First-principles data

[HSE03] Cd2AsI in R3m: theoretical bandgap = 0.36 eV